First-principles data

According to DFT (PBEsol), magnetite (iron(II,III) oxide) (uniaxial ε_[001] = +3%, ε⊥ = 0) has a magnetic moment of 0.86 μB/atom. When unstrained Fe3O4 (inverse spinel (magnetite), Fd-3m) is measured, the saturation moment per atom is 0.581 μB (0 K).